DFT results

## amorphous Si3N4 with 4.3 NH2 and 4.3 NH per nm², reaction N-H* + Ru(EtCp)2 → N-Ru(EtCp)* + EtCpH (Ru(EtCp)2 = bis(ethylcyclopentadienyl)ruthenium) at a full inhibitor layer of pinacolborane (bound by HBpin + H* → BC6H12O2* + H2; 1.7 per nm²), less one molecule per cell,, 1.16 nm² cell, gas at 10 Pa
transition-state theory on ωB97M-V//r²SCAN+rVV10 results
remark: not checked against measurements; its edge-sharing tetrahedra may be unusually reactive; one patch of a glass that a learned potential made; the slab has a lower form; with estimated vibrations
log10 of the net rate per site in s⁻¹, ignoring competing reactions (150 °C): -20.8
log10 of the net rate per site in s⁻¹, ignoring competing reactions (250 °C): -16.5
log10 of the net rate per site in s⁻¹, ignoring competing reactions (350 °C): -14.0